DFT results

We ran hybrid DFT (HSE06) on Fe10O9F11 (space group P1) and found that its size of the largest magnetic moment inside any iron atomic sphere is 3.93 μ_B and its size of the largest magnetic moment inside any oxygen atomic sphere is 0.30 μ_B.
We ran hybrid DFT (HSE06) on monoclinic C<sub>11</sub>H<sub>12</sub>Cl<sub>4</sub>CuN<sub>2</sub> (space group C2/c) and found that its size of the largest magnetic moment inside any copper atomic sphere is 0.67 μ_B.
When Mn2AtBr3 (space group P-3m1) is calculated with hybrid DFT (HSE06), the size of the largest magnetic moment inside any manganese atomic sphere is 4.59 μ_B.
We ran hybrid DFT (HSE06) on Rb4Mg3MnF12 (space group Im-3m) and found that its size of the largest magnetic moment inside any manganese atomic sphere is 4.28 μ_B.
When monoclinic CoFrP (space group C2/m) is calculated with hybrid DFT (HSE06), the size of the largest magnetic moment inside any cobalt atomic sphere is 0.47 μ_B.
We ran hybrid DFT (HSE06) on tetragonal AsLaNiPRh (space group P4/nmm) and found that its size of the largest magnetic moment inside any rhodium atomic sphere is 0.36 μ_B.
When monoclinic Ag<sub>2</sub>F<sub>9</sub>K<sub>3</sub>Zn (space group C2/m) is calculated with hybrid DFT (HSE06), the size of the largest magnetic moment inside any silver atomic sphere is 0.55 μ_B and the size of the largest magnetic moment inside any fluorine atomic sphere is 0.15 μ_B.
When monoclinic F<sub>3</sub>K<sub>2</sub>MnO<sub>4</sub>S (space group P2<sub>1</sub>/c) is calculated with hybrid DFT (HSE06), the size of the largest magnetic moment inside any manganese atomic sphere is 3.27 μ_B.
We ran hybrid DFT (HSE06) on MnIn2Br4 (space group Fddd) and found that its size of the largest magnetic moment inside any manganese atomic sphere is 4.41 μ_B.
We ran hybrid DFT (HSE06) on monoclinic CoO<sub>4</sub>Te (space group P2<sub>1</sub>/c) and found that its size of the largest magnetic moment inside any cobalt atomic sphere is 2.64 μ_B.
We ran hybrid DFT (HSE06) on triclinic MoO<sub>8</sub>S<sub>2</sub> (space group P-1) and found that its size of the largest magnetic moment inside any molybdenum atomic sphere is 1.15 μ_B.
We ran hybrid DFT (HSE06) on tetragonal O<sub>6</sub>Se<sub>2</sub>V (space group P4cc) and found that its size of the largest magnetic moment inside any vanadium atomic sphere is 0.72 μ_B and its size of the largest magnetic moment inside any oxygen atomic sphere is 0.11 μ_B.
We ran hybrid DFT (HSE06) on NdCoB5O10 (space group P21/c) (remark: 4f moments left out) and found that its size of the largest magnetic moment inside any cobalt atomic sphere is 2.64 μ_B.
When LiCoCrO4 (space group C2/c) is calculated with hybrid DFT (HSE06), the size of the largest magnetic moment inside any chromium atomic sphere is 2.40 μ_B and the size of the largest magnetic moment inside any cobalt atomic sphere is 1.08 μ_B.
When monoclinic ClO<sub>4</sub>Rb<sub>4</sub> (space group P2/m) is calculated with hybrid DFT (HSE06), the size of the largest magnetic moment inside any oxygen atomic sphere is 0.32 μ_B.
We ran hybrid DFT (HSE06) on triclinic MgO<sub>7</sub>P<sub>2</sub>V (space group P-1) and found that its size of the largest magnetic moment inside any vanadium atomic sphere is 2.27 μ_B.